formula & case & method & remark & average effective coordination number of Mg & average Mg bond length [Å] & average Bader charge of Mg [e] & d_min(Mg–V_O) [Å] & average change in bond vectors far from the dopants [Å] \\
\hline
free-standing (001) slab of polar orthorhombic (Pca21) ZrO₂ with 6 cation layers & polar along c, 1×2 in-plane supercell, 2 ion pairs adsorbed (OH⁻ on the positive side, H⁺ on the negative side), 1 substitutional magnesium on zirconium sites and 1 oxygen vacancy per 53 Å² supercell, dopants in the cation plane nearest the positive polar surface & r2SCAN+rVV10 & not checked against measurements; the doped film is only metastable; includes a lasting rearrangement of the host & 4.9 & 2.039 & 1.70 & 2.17 & 0.01 \\